Computed values

monoclinic Ba2PtAu2 in C2/m; r²SCAN; elastic constant (C11): 67.3 GPa; elastic constant (C12): 38.5 GPa; elastic constant (C13): 33.3 GPa; elastic constant (C22): 67.9 GPa; elastic constant (C23): 38.1 GPa; elastic constant (C33): 60.3 GPa
monoclinic ordered CaSn0.5Ge0.5Se2 in P2/m; r2SCAN+rVV10; elastic constant (C44): 48.5 GPa; elastic constant (C55): 48.5 GPa; elastic constant (C66): 34.8 GPa; elastic constant (C15): -17.2 GPa; elastic constant (C25): 17.5 GPa; elastic constant (C35): 0.2 GPa
monoclinic Y6Sb2PTe3 in C2/m; r2SCAN+rVV10; elastic constant (C11): 143 GPa; elastic constant (C12): 23.4 GPa; elastic constant (C13): 29.3 GPa; elastic constant (C22): 124 GPa; elastic constant (C23): 60.7 GPa; elastic constant (C33): 116 GPa
monoclinic La2MnSi2 in C2/m; r²SCAN; elastic constant (C44): 54.5 GPa; elastic constant (C55): 37.3 GPa; elastic constant (C66): 56.7 GPa; elastic constant (C15): -10.3 GPa; elastic constant (C25): 2.2 GPa; elastic constant (C35): 0.9 GPa
Sr2Cu(SeO3)2Cl2 in P21/c; r²SCAN; elastic constant (C46): 2.3 GPa
orthorhombic Sm2Rh3Ge5 in Ibam; r²SCAN; elastic constant (C11): 213 GPa; elastic constant (C12): 109 GPa; elastic constant (C13): 103 GPa; elastic constant (C22): 217 GPa; elastic constant (C23): 105 GPa; elastic constant (C33): 159 GPa
monoclinic Ca3Ga4Si2 in C2/m; r²SCAN; elastic constant (C44): 50.3 GPa; elastic constant (C55): 53.7 GPa; elastic constant (C66): 45.3 GPa; elastic constant (C15): -13.9 GPa; elastic constant (C25): -16.2 GPa; elastic constant (C35): -23.3 GPa
orthorhombic La2Mg4IrAu in Amm2; r²SCAN; elastic constant (C11): 79.1 GPa; elastic constant (C12): 58.7 GPa; elastic constant (C13): 33.5 GPa; elastic constant (C22): 74.7 GPa; elastic constant (C23): 53.1 GPa; elastic constant (C33): 107 GPa
BaPdAuAl2 in P4/nmm; r²SCAN; elastic constant (C11): 123 GPa; elastic constant (C12): 44.5 GPa; elastic constant (C13): 52.6 GPa; elastic constant (C33): 75.8 GPa; elastic constant (C44): 26.9 GPa; elastic constant (C66): 12.0 GPa
Ta6Rh5Pt in Immm; r²SCAN; elastic constant (C11): 323 GPa; elastic constant (C12): 185 GPa; elastic constant (C13): 256 GPa; elastic constant (C22): 434 GPa; elastic constant (C23): 183 GPa; elastic constant (C33): 324 GPa
SnGeSe2 in P21/m; r2SCAN+rVV10; elastic constant (C11): 35.2 GPa; elastic constant (C12): 33.6 GPa; elastic constant (C13): 12.6 GPa; elastic constant (C22): 81.7 GPa; elastic constant (C23): 11.5 GPa; elastic constant (C33): 52.6 GPa
orthorhombic LaMg2Ga6 in Immm; r²SCAN; elastic constant (C44): 24.5 GPa; elastic constant (C55): 24.9 GPa; elastic constant (C66): 44.0 GPa
monoclinic ordered Zr0.5Ti0.5Te2 in C2/m; r2SCAN+rVV10; elastic constant (C44): 31.3 GPa; elastic constant (C55): 21.0 GPa; elastic constant (C66): 13.8 GPa; elastic constant (C15): -8.2 GPa; elastic constant (C25): 1.4 GPa; elastic constant (C35): -12.1 GPa
orthorhombic AgPtSbS3 in P2_12_12_1; r²SCAN; elastic constant (C44): 7.4 GPa; elastic constant (C55): 10.6 GPa; elastic constant (C66): 16.0 GPa
MnCrNbTe4 in Cm; r²SCAN; elastic constant (C11): 81.0 GPa; elastic constant (C12): 25.4 GPa; elastic constant (C13): 23.5 GPa; elastic constant (C22): 80.4 GPa; elastic constant (C23): 27.0 GPa; elastic constant (C33): 89.1 GPa
monoclinic Nb2P4O15 in P2_1; r²SCAN; elastic constant (C11): 149 GPa; elastic constant (C12): 26.5 GPa; elastic constant (C13): 17.8 GPa; elastic constant (C22): 54.6 GPa; elastic constant (C23): 26.2 GPa; elastic constant (C33): 47.7 GPa